wurtzite GaN (space group P63mc), Mn on Ga's site, charge +1, spin 3/2, about Cs symmetry, nucleus: Ga with 4 N at 1.93 to 2.00 Å, 3.21 Å from the atom with the most spin, mean of 2 alike by DD-PBE0 on HSE06 geometries (remark: the isotropic part lacks core polarization) → isotropic hyperfine parameter a(⁶⁹Ga) 26.3 MHz, anisotropic part (A∥ − a_iso)/2 of the ⁶⁹Ga hyperfine interaction 1.63 MHz
beta-Ga2O3 (space group C2/m), N on O's site next to interstitial Ga, charge +1, spin 1/2, on the O site with 3 Ga at a mean 1.87 Å, about Cs symmetry, nucleus: Ga with 3 O at 1.85 to 1.95 Å, 1 N at 1.96 Å and 1 Ga at 2.52 Å, part of the defect and with the most spin by HSE06 (remark: this charge is never the stable one; the isotropic part lacks core polarization) → isotropic hyperfine parameter a(⁶⁹Ga) 1832 MHz, anisotropic part (A∥ − a_iso)/2 of the ⁶⁹Ga hyperfine interaction 63.6 MHz
zinc-blende GaAs (space group F-43m), interstitial Fe, charge +2, spin 2, about C3v symmetry, nucleus: Ga with 4 As at 2.44 to 2.51 Å, 5.12 Å from the atom with the most spin by HSE06 (remark: the isotropic part lacks core polarization) → isotropic hyperfine parameter a(⁶⁹Ga) -9.07 MHz, anisotropic part (A∥ − a_iso)/2 of the ⁶⁹Ga hyperfine interaction -0.38 MHz